Computed values

Within r²SCAN, SrLa2Pd (space group Cmcm) is found to have a net moment of 0.20 μB per atom.
La2CoNi3Sb4 (space group P-4m2) was studied in r²SCAN, where its net moment equals 0.00 μB per atom.
Within r²SCAN, PtRu (space group No. 129) is found to have a net moment of 0.00 μB per atom.
Rb2NiFeSe4 (space group Fddd) was studied in r2SCAN+rVV10, where its net moment equals 0.25 μB per atom.
Within r2SCAN+U, GaFe2O4 (space group No. 15) is found to have a net moment of 0.00 μB per atom. Experiment gives GaFe2O4 (spinel, Fd-3m) a saturation moment per atom of 0.679 μB (quenched).
Within r2SCAN+U, Ti2NiMgO6 (space group No. 146) is found to have a net moment of 0.00 μB per atom.
Within r²SCAN, RuMg4Y5 (space group No. 123) is found to have a net moment of 0.06 μB per atom.
Within r²SCAN, ZnNi3 (space group No. 65) is found to have a net moment of 0.34 μB per atom.
YMnO4 (space group I41/amd) was studied in r2SCAN+U, where its net moment equals 0.00 μB per atom.
Co4Ti3As4 (space group No. 6) was studied in r²SCAN, where its net moment equals 0.00 μB per atom.
Cu2Mn3V(PO4)6 (space group P1) was studied in r2SCAN+U, where its net moment equals 0.17 μB per atom.
Within r²SCAN, Ir2LaSb2 (space group No. 129) is found to have a net moment of 0.08 μB per atom.
Within r²SCAN, NbCoRhIn (space group F-43m) is found to have a net moment of 0.50 μB per atom.
C7H4CoO2S (space group C2/c) was studied in r2SCAN+rVV10, where its net moment equals 0.00 μB per atom.
Within r²SCAN, Fe2Cr (space group No. 164) is found to have a net moment of 1.35 μB per atom.
Within r²SCAN, Cr3V3Si2 (space group No. 25) is found to have a net moment of 0.00 μB per atom.
Within r²SCAN, LaCr2Si2C (space group P4/mmm) is found to have a net moment of 0.00 μB per atom.
Pt3Ni4W (space group No. 12) was studied in r²SCAN, where its net moment equals 0.00 μB per atom.
Within r2SCAN+U+rVV10, MnTlCs2Cl6 (space group No. 225) is found to have a net moment of 0.00 μB per atom.
GaCoMg (space group No. 107) was studied in r²SCAN, where its net moment equals 0.00 μB per atom.
Within r²SCAN, Sc3CP (space group No. 63) is found to have a net moment of 0.00 μB per atom.
Within r2SCAN+rVV10, Co2Rb4S5 (space group No. 2) is found to have a net moment of 0.00 μB per atom.
Co2LaSb2 (space group No. 129) was studied in r²SCAN, where its net moment equals 0.18 μB per atom.
Within r²SCAN, AgRhBa3 (space group No. 11) is found to have a net moment of 0.00 μB per atom.